r²SCAN+D3(BJ)-ATM predicts that intermetallic RhPdZnAl in No. 99 has a ρ$_{0}$ × λ (∥ c) of 20.65 10⁻¹⁶ Ω m².